When a slab model of the (100) surface of Br4 Ca1 K2 (about 12 Å thick (on the ordered crystal's own axes), with I for the outermost Br) is calculated with HISS+SOC, the calculated lowest direct bandgap is 5.149 eV.
We ran HSE on phosphorus on the carbon site (PC) (next to 1 Al) in Al3 C4 Y5 [P4/mbm] (1 in 16) and found that its energy of substitution is -0.92 eV.
We ran OFR2 on Co1 Ni5 Pd1 Pt1 [P4/mmm] and found that its net magnetic moment μ is 0.75 μ_B/atom.
We ran HSE12 on a (100) film of KMnF3 (about 9 Å thick) (remark: not the ground state) and found that its ionization potential is 6.03 eV.
When the (001) surface plane of N3 Y2 Zr2 [C2/m] (16.6 Å film) is calculated with DFT-LDA (remark: doubtful: it includes the strain energy of another functional's geometry), the E_surf is 1.98 J m-2.
When As1 Cr6 N2 P1 [I-42m] is calculated with PET-OMat-S (machine-learned potential), the bulk modulus is 189 GPa.
When a slab model of the (110) surface of Mo1 Ni2 Zn1 (about 7 Å thick, with Ti for the outermost Mo) is calculated with BEEF-vdW, the calculated electronic band gap is 0.00 eV.
We ran DD-RSH-CAM on Ca1 F6 Rb2 Zn1 [Fm-3m] and found that its calculated widest gap in the density of states around EF is 12.46 eV and its calculated energy separation between the highest filled and lowest empty states is 12.46 eV.
We ran BEEF-vdW on Mo1 N8 W7 [Imm2] and found that its average DOS within approximately ±0.4 eV of the Fermi level is 0.348 states/eV per atom.
When ThCr2Si2-type SrRh2As2 is calculated with HISS, the average DOS within approximately ±0.2 eV of the Fermi level is 0.310 states/eV per atom.
When Cu1 La1 O3 [R-3c] is calculated with SCAN, the average DOS within approximately ±0.4 eV of the Fermi level is 0.242 states/eV per atom.
We ran DFT-LDA on antimony on the selenium site (SbSe) in Cr1 I1 Se1 [P21/m] (1 in 8) (remark: doubtful) and found that its calculated energy separation between the highest filled and lowest empty states is 0.198 eV.
We ran HSE03 on Nb3 Si2 [P4/mbm] and found that its average DOS within approximately ±0.4 eV of the Fermi level is 0.478 states/eV per atom.
When lead on the scandium site (PbSc) in Al1 O6 Sc1 Y2 [R-3] (1 in 4) is calculated with MGGAC, the cell spin magnetic moment is 0.996 μB and the maximum local spin moment is 0.324 μB.
When Co1 Nb1 Si2 Zr1 [I-4m2] is calculated with mBEEF, the average DOS within approximately ±0.4 eV of the Fermi level is 0.578 states/eV per atom, the spin polarization near the Fermi level is -0.83 % and the maximum local spin moment is 1.507 μB.
When Ag1 Cu1 Mn4 Pt2 [C222] is calculated with HSE (remark: not the ground state), the calculated electronic band gap is 0.00 eV.